Computed values

[HSE06] CdZn2Se2S (space group Cc): max. Γ phonon freq. (computed cell) = 300.2 1/cm, ΔE_mix vs. Cc CdZn2Se3 and Cc CdZn2S3 = 1.344 meV atom⁻¹
[r2SCAN] Ca2GeSi (space group Amm2): volume per atom = 24 A^3/atom
[PBEsol+SOC] epsilon-tetramanganese nitride, under 12 GPa pressure (remark: doubtful): calculated band gap = 0.0 eV
[r2SCAN] HgZn3S3Te (space group R3m), under uniaxial strain of -0.8% in the [1-100] direction (remark: doubtful: the cells may differ in a second way, such as a distortion that only some of them made, so their differences needn't come from the stated change): minimum optical phonon frequency ω_min at the Γ point (imaginary modes negative) = 13.69 1/cm
[rVV10] N2S3O2 (space group C2/c), under 2 GPa pressure (remark: without LO-TO splitting): highest phonon wavenumber at q = 0 (without LO–TO splitting) = 1125 1/cm
[PBEsol] Ti3Pd5 (space group P4/mmm), +3% biaxial strain in the (001) plane, other dimensions held: minimum optical phonon frequency ω_min at the Γ point (imaginary modes negative) = 55.14 1/cm
[r2SCAN] Ca2CdSO6 (space group R-3): mass density = 4.780 g/cm^3, mean nearest-neighbor separation = 1.870 angstrom, a-axis lattice constant = 5.503 angstrom, c-axis lattice parameter = 12.74 angstrom, average distance from the S site to its 6 nearest neighbors = 1.684 angstrom
[r2SCAN] Al5P3As2 (space group Cm): minimum optical phonon frequency ω_min at the Γ point (imaginary modes negative) = 95.70 1/cm